First-principles data

[scalar-relativistic MP2] isolated system of one neutral sodium atom and one neutral magnesium atom, lowest-energy state found, with respect to the isolated atoms (remark: not checked against measurements): V(r = 1.4 Å) = 8.916 eV, V(r = 1.5 Å) = 6.963 eV, V(r = 1.6 Å) = 5.547 eV, V(r = 1.8 Å) = 3.593 eV, V(r = 2 Å) = 2.293 eV, V(r = 2.2 Å) = 1.400 eV
[LDA] TiO₂:W (anatase, 2 W in place of Ti plus 1 vacant Ti site per 8 f.u.), stress-free P2 structure, lowest-energy arrangement identified, parent anatase axes, a ≤ b (remark: the same calculation in r2SCAN+rVV10 missed its lab check): wavenumber of the soft transverse optical phonon polarised along a = 191 1/cm, wavenumber of the soft transverse optical phonon polarised along b = 191 1/cm, soft phonon frequency for polarization along c = 295 1/cm, Δε_soft/ε_ion along a = 0.14, ratio of the soft-mode dielectric strength to the ionic permittivity along b = 0.14, c-axis soft-mode contribution normalized to the c-axis ionic dielectric constant = 0.13
[optB88-vdW//rev-vdW-DF2] the reaction SiH2Cl2* → SiH2Cl* + Cl* on Si-terminated C54-TiSi2(111) precovered with 10.3 Cl per nm², 1.36 nm² cell (remark: the same calculation in rev-vdW-DF2 missed its lab check on clean surfaces' barriers; the layer has a lower arrangement that the search missed; the surface itself rearranges; counts from the reactant's rearranged layer; may include a further rebuilding of the surface; only an estimate, as no saddle converged; it binds differently on the clean surface; the clean surface's value is doubtful): ETS(covered) − ETS(clean), both relative to the gas phase = 3.23 eV
[rev-vdW-DF2] N₂ adsorbate on Ni-terminated δ-Ni₂Si(100) (lattice axes b < a < c): adsorption-induced change in zero-point energy = 0.06 eV, net atoms-in-molecules (AIM) charge of the adsorbate = -0.20 e, adsorbate-induced work function change, one adsorbate per 1.05 nm² = 0.09 eV, harmonic ν_max of the adsorbate = 2186 1/cm
[ωB97M(2)//PBE0-D3(BJ)] gas-phase reaction TiF4 → TiF3 + F: reaction enthalpy ΔrH at T = 298 K = 553.0 kJ/mol
[r2SCAN+rVV10] adsorbed CF₂ on bare Ir(111), non-dissociative adsorption, θ = 0.98 nm⁻² (remark: this method missed its lab check): adsorption energy (negative if bound) = -2.96 eV
[PBE0-D3(BJ)] gaseous Ag(hfac)(NCMe), NCMe: acetonitrile, hfac: hexafluoroacetylacetonato: Ag-O internuclear separation (center-ligand) = 2.232 angstrom, Ag-N internuclear separation (center-ligand) = 2.097 angstrom, IAO atomic charge at the Ag center = 0.72 e, Bader charge of the central Ag atom = 0.72 e
[ωB97X-D3(BJ)] gaseous HfF2⁺, doublet, cation of: hafnium difluoride: harmonic frequency 1 of 3 (lowest to highest) = 166 1/cm, harmonic frequency 2 of 3 (lowest to highest) = 734 1/cm, harmonic frequency 3 of 3 (lowest to highest) = 756 1/cm
[r2SCAN+rVV10] hydroxylated m-HfO₂(1̄11) (2.3 nm⁻² terminal OH, 2.3 nm⁻² bridging OH) with 6.1 nm⁻² adsorbed HF, removal of one surface atom as HfF4(g), 1.31 nm² surface cell (remark: not checked against measurements; a rebuilt layer, which a real surface needn't reach; an upper bound): removal energy at the easiest site found, with any ligands taken from the surface = 6.66 eV
[HSE06 on r2SCAN geometries] non-crystalline InGaZnO₄, In atom (with a share of the trapped electrons; neighbours O at 2.18, 2.27, 2.35 and 2.41 Å; nearest metal Zn at 2.74 Å; 1.62 Å from the defect) at an O vacancy (charge 0; the missing O was bonded to 1 In and 3 Zn; nearest metals In at 1.6 Å, Zn at 1.8 Å, Zn at 2.2 Å, Zn at 2.6 Å and In at 3.2 Å) (remark: such values missed their lab check, which had only other elements; a learned potential made the glass): ¹¹⁵In C_Q = -121 MHz, asymmetry parameter of the nuclear quadrupole interaction = 0.67
[RPBE on r2SCAN+rVV10 geometries] P4mm BaTiO₃(001) slab between two RuO₂-terminated SrRuO₃(001) electrodes held at the same potential, 17 cation planes thick, ending in BaO, cubic perovskite SrRuO3 strained to fit the film, abrupt single-domain model, with Pb in place of all the outermost cations at its top interface, at the top electrode (remark: the same calculation in r2SCAN+rVV10 missed its lab check; sensitive to spin; a band edge may be pinned at the Fermi level; a band edge is near the Fermi level in r2SCAN+rVV10, so carriers may spill into the film; includes any change in the interface's bonding): Φn(P away from electrode) − Φn(P toward electrode) = 0.55 eV
[B2GP-PLYP-D3(BJ)//ωB97X-D3(BJ)] gas-phase dissociative electron attachment e⁻ + V(NMe2)2 → V(NMe2)⁻ + NMe2 (remark: not checked against measurements): thermodynamic threshold (T = 0 K) = 2.71 eV